Q: What does RPBE give for CH2 adsorbed on bare CoSi2(111), ending in a Si-Co-Si trilayer (coverage 0.91 per nm², intact)?
A: The length of the shortest adsorbate-to-surface C-Si bond is 1.85 Å.

Task: estimate the rev-vdW-DF2 result for CH2CC(C)CHCHC adsorbed on Ni/Si-terminated NiSi(111).
Answer: d(C_ads–Si_surf), shortest 1.92 Å, d(C_ads–Ni_surf), shortest 2.04 Å and longest intra-adsorbate C-C bond length 1.47 Å

Q: What does rev-vdW-DF2 give for CH2NH adsorbed on Si-terminated hexagonal MoSi2(10-11)?
A: The d(C_ads–Si_surf), shortest is 1.93 Å, the d(N_ads–Si_surf), shortest is 1.84 Å, the d(N_ads–Mo_surf), shortest is 2.28 Å, the C–H bond distance in the adsorbate is 1.10 Å, the C–N bond distance in the adsorbate is 1.50 Å and the N–H bond distance in the adsorbate is 1.02 Å.

Q: What does rev-vdW-DF2 give for CH3NCH2 on Si-terminated C54-TiSi2(111)?
A: The d(C_ads–Si_surf), shortest is 2.07 Å, the d(C_ads–Ti_surf), shortest is 2.49 Å, the d(N_ads–Si_surf), shortest is 1.81 Å, the d(N_ads–Ti_surf), shortest is 2.19 Å, the longest C-H bond length in the adsorbate is 1.11 Å and the C–N bond distance in the adsorbate is 1.47 Å.

Q: What does rev-vdW-DF2 give for CCHCHCHCC/t-WSi2(112) (Si-terminated)?
A: The d(C_ads–Si_surf), shortest is 1.86 Å, the d(C_ads–W_surf), shortest is 2.29 Å, the longest intra-adsorbate C-C bond length is 1.52 Å and the C–H bond distance in the adsorbate is 1.10 Å.

Task: estimate the rev-vdW-DF2 result for CH3CH2CH2 adsorbed on the Si-terminated Mo3Si(110) surface.
Answer: d(C_ads–Si_surf), shortest 1.93 Å and longest intra-adsorbate C-C bond length 1.53 Å

Q: What does r2SCAN+rVV10 give for CH2 on Si(100)(2×1) with a single OH and a single H on each dimer, the OH groups aligned on one side of the row (undissociated, 0.85 molecules/nm²) (remark: at best metastable, as a reacted form is lower in r2SCAN+rVV10; a bond of the surface opens)?
A: The length of the shortest adsorbate-to-surface C-Si bond is 1.93 Å and the largest C-H bond length change upon adsorption is 0.017 Å.

Q: What does rev-vdW-DF2 give for CN adsorbed on Si/Ti-terminated Ti5Si3(0001) (remark: the program warned about an electronic state)?
A: The d(C_ads–Si_surf), shortest is 1.89 Å, the d(C_ads–Ti_surf), shortest is 2.10 Å, the d(N_ads–Ti_surf), shortest is 1.94 Å and the C–N bond distance in the adsorbate is 1.31 Å.

Q: What does rev-vdW-DF2 give for HCHO adsorbed on Si-terminated ZrSi2(021) (axes c < a < b)?
A: The d(C_ads–Si_surf), shortest is 1.93 Å, the d(O_ads–Zr_surf), shortest is 1.98 Å, the C–H bond distance in the adsorbate is 1.11 Å and the C–O bond distance in the adsorbate is 1.41 Å.

Task: estimate the rev-vdW-DF2 result for CH3CHCH2/PtSi(011), Si-terminated, axes b < a < c.
Answer: d(C_ads–Si_surf), shortest 1.93 Å, C–H bond distance in the adsorbate 1.10 Å and longest intra-adsorbate C-C bond length 1.57 Å

Q: What does rev-vdW-DF2 give for CH3CHCH2/IrSi(011), Si-terminated, axes b < a < c?
A: The d(C_ads–Si_surf), shortest is 1.88 Å, the d(C_ads–Ir_surf), shortest is 2.21 Å, the longest C-H bond length in the adsorbate is 1.11 Å and the longest intra-adsorbate C-C bond length is 1.54 Å.

Q: What does rev-vdW-DF2 give for adsorbed CH3CH(CH2)NCHCHNCH(CH3)CH3 on the Ni-terminated (100) surface of δ-Ni2Si (axis convention b < a < c)?
A: The d(C_ads–Si_surf), shortest is 1.97 Å, the d(N_ads–Ni_surf), shortest is 1.93 Å, the d(C_ads–Ni_surf), shortest is 2.09 Å, the longest intra-adsorbate C-C bond length is 1.54 Å and the longest C-N bond length in the adsorbate is 1.50 Å.